DFT results

DFT (r2SCAN) run on K2SnCd2Te4 (C2/m, No. 12) finished: average nearest-neighbor distance at the 14-coordinate K site = 4.031 Å